Simulation summary

Ca₃La₂O₁₄Sb₃ [C2/m] was studied in r2SCAN, where its log moment slope with log volume equals 0.22 and its hydrostatic bulk modulus equals 140 GPa.
Within r2SCAN shifted to the HSE06 gap, Ba(ClO₄)₂ (barium perchlorate) [Fddd] is found to have an onset of direct absorption at 1 per μm of 8.25 eV, a computed onset above band gap of 0.24 eV, an onset of direct absorption at 10 per μm of 8.32 eV, a direct absorption at 589 nm of 0.00 per μm and an efficiency of an ideal solar cell 0.5 μm thick by direct absorption of 0.0 %.